surface pair a-Si3N4 (NH2 at 4.3 nm⁻², NH at 4.3 nm⁻²) versus a-SiO2 (OH at 4.1 nm⁻²), initial uptake of bis(cyclopentadienyl)dihydridomolybdenum with no inhibitor, precursor at 10 Pa; transition-state theory on ωB97M-V//r2SCAN+rVV10 (no better than guessing on published processes) (remark: r2SCAN+rVV10 missed its lab check on sticking probabilities; first steps on ideal surfaces, not a film's selectivity; one patch of a glass that a learned potential made; the limits are for a further step that takes 1 s or no time; the slab has a lower form; this approach missed its lab check on selectivity; uptake on SiO2 may be too high); lower limit of log10(uptake rate on Si3N4 / uptake rate on SiO2) at 150 °C: -26.4; upper end of the estimated range of log10 of the Si3N4-to-SiO2 uptake rate ratio at 150 °C: -19.0